Formula & System & Theory & Remark & Migration-barrier difference from r2SCAN for moving 10 Å out of the lowest-energy site [eV] \\
\hline
interstitial Na in amorphous Nb$_2$O$_5$ & charge +1, mean over cells & RPA on r2SCAN's orbitals & not checked against measurements; a learned potential made the glass; from 1 of 2 cells & -0.10 \\